DFT results

| formula | space group | case | theory | remark | heat of solution at saturation [eV] | change of volume [Å³ per solute atom] |
|---|---|---|---|---|---|---|
| CsCl-type RuSi | Pm-3m | dilute Ga solute | r2SCAN | it replaces Si | -0.11 | 1.3 |
| tetragonal MoSi$_{2}$ | - | La in dilute solid solution | r2SCAN | it replaces Si | 5.44 | 18.7 |